Compound  Symmetry  System  Functional  Remark  Result
hexagonal HfCuSn  P6_3mc  -1% axial strain in the [1-100] direction  PBEsol  -  density of states within about 0.2 eV of the Fermi level 0.386 states/eV per atom; energy relative to the unstrained cell 0.987 meV/atom; uniaxial stress, positive in tension -1.720 GPa
trigonal GaSc2In3N6  P3m1  -  r2SCAN  -  density 6.977 g/cm³; mean distance to the nearest neighbour 2.252 Å; lattice constant a 3.221 Å; lattice constant c 15.58 Å; mean distance from the Ga site to its 6 nearest neighbours 2.196 Å
monoclinic Na2ZnSnSTe3  Cm  lattice fixed to that of Ag2ZnSnSTe3  PBEsol  -  calculated smallest direct gap 0.375 eV
orthorhombic CsSnH  Ama2  -  PET-MAD-S 1.6 (machine-learned potential)  without LO-TO splitting  top optical phonon 1595 cm⁻¹
cubic ordered Zr0.5Ti0.5Zn2  F-43m  ε_biax = +2.25% in the (001) plane, all other strains zero  PET-OMat-S (machine-learned potential)  without LO-TO splitting  top optical phonon 266 cm⁻¹
tetragonal ZrGaAl2  I4/mmm  pressure: 10 GPa  rVV10  without LO-TO splitting  top optical phonon 333 cm⁻¹
trigonal ordered LiSe0.75S0.25  P3m1  under +1.8% shear between [0001] and [11-20]  DD-r2SCANH  -  calculated smallest direct gap 1.731 eV
tetragonal CaZr2Ni2  I4/mmm  -  HSE06  -  elastic constant C33 93.37 GPa; elastic constant C44 34.72 GPa; Poisson's ratio (Hill average) 0.311; longitudinal speed of sound in a polycrystal 4.970 km/s; transverse speed of sound in a polycrystal 2.601 km/s; elastic Debye temperature 317.9 K
La2CdSi  Pmmm  -  PBEsol  -  density of states within about 0.2 eV of the Fermi level 0.762 states/eV per atom; shear modulus (Hill average) 24.60 GPa; Young's modulus (Hill average) 64.51 GPa; Drude plasma energy (mean over directions) 3.366 eV; resistivity times mean free path, ρλ (mean over directions) 18.17 10⁻¹⁶ Ω m²; Poisson's ratio (Hill average) 0.311
monoclinic W2MoC2Si  Cm  -  PBEsol  -  lowest optical phonon at the zone centre (negative if imaginary) 143.1 cm⁻¹; electron-phonon coupling constant λ 0.263; electrons' mean free path at 300 K 8.407 nm
tetragonal lanthanum nickel borocarbide (LaNi2B2C)  I4/mmm  -  PET-OMat-S (machine-learned potential)  without LO-TO splitting  top optical phonon 1240 cm⁻¹
cubic Cu2P  Fm-3m  -  RPA@r2SCAN  -  energy of formation 0.0 eV per atom